Simulation summary

| Crystal | Symmetry | Method | Remark | Energy of mixing from Ta3WC4 and Hf3WC4 in the R-3m structure [meV/atom] |
|---|---|---|---|---|
| Hf5TaW2C8 | P2/m | HISS+SOC | doubtful: it includes the strain energy of another functional's geometry | -25.37 |